Crystal	Space group	System	experimental value	Functional	Remark	Result
InGaPAs	R3m, no. 160	-	-	GGA-PBE	-	lowest ω_opt(Γ) (< 0 if imaginary) 56.10 cm^-1
elemental silver	R3̄m, no. 166	-	Ag (phase not stated): band gap 0 eV (a metal, no gap)	PBE+D3(BJ)	-	calculated E_gap 0.00 eV
copper antimony diselenide	Immm, no. 71	-	-	r2SCAN+rVV10	doubtful: it includes the strain energy of another functional's geometry	ΔE (vs. P4mm phase) 94.19 meV per atom
LaLuAl₂O₆	Imm2, no. 44	-0.5% biaxial strain parallel to (100)	-	GGA-PBEsol	-	largest La–ligand distance in the first coordination shell 2.482 Å; relative change in the (100) interplanar spacing 0.293 %
TaNbCr₂Al₂C₂	P3m1, no. 156	-	-	GGA-PBE	doubtful: it includes the strain energy of another functional's geometry	ΔEf -0.32 eV per atom
InGaAlN3	P3m1	-1.5% biaxial strain in the (0001) plane	-	GGA-PBE	-	average volume per atom 12.5 Å³/atom
PZT 50/50	P4/mbm, no. 127	-	-	GGA-PBEsol	doubtful	electron effective mass m* 0.69 mₑ
CdB₂ZrO₆	R3̄, no. 148	+2% biaxial strain in (0001), no Poisson relaxation	-	HSE06@PBE	-	calculated E_gap 5.09 eV
CaPbHf₂O₆	P4/mmm, no. 123	-	-	SevenNet-0 (machine-learned potential)	-	VRH shear modulus G 82.45 GPa; Young's modulus E in the Hill approximation 212.4 GPa; second-order elastic constant C11 331.5 GPa; second-order elastic constant C12 85.63 GPa; second-order elastic constant C13 85.19 GPa; second-order elastic constant C33 327.4 GPa
Cs₂AgGaCl₆	P3̄m1, no. 164	+2.4% [0001] uniaxial strain	-	GGA-PBE	-	lowest ω_opt(Γ) (< 0 if imaginary) 30.34 cm^-1
BaEuHf₂O₆	P4/mmm, no. 123	-	-	GGA-PBEsol	-	theoretical density 8.815 g cm⁻³; mean nearest-neighbour (NN) spacing 2.228 Å; lattice parameter a 5.828 Å; c 4.117 Å; mean distance between the hafnium site and the 6 closest atoms 2.060 Å
Pb₄Sn₃Se₇	R3̄m, no. 166	14% unlike-species pairs, R3̄m ordering	-	DFT-LDA	-	theoretical density 7.707 g cm⁻³; mean nearest-neighbour (NN) spacing 2.981 Å; lattice parameter a 4.229 Å; c 72.54 Å
Pb3GeSSe2Te	-	sheet, +0.75% uniaxial strain along a shortest lattice vector	-	GGA-PBE	-	calculated minimum vertical band gap 1.128 eV
ordered Ta₀.₅Nb₀.₅N	P6̄m2, no. 187	+1.2% [11̄00] uniaxial strain	-	GGA-PBE	-	average lateral strain -0.250 %
SnSSe	-	two-dimensional structure	-	MS2	doubtful	E_vac − E_CBM 4.90 eV
Hf₅CN₄	R3̄m, no. 166	-1% [0001] uniaxial strain	-	GGA-PBEsol	-	average volume per atom 11.5 Å³/atom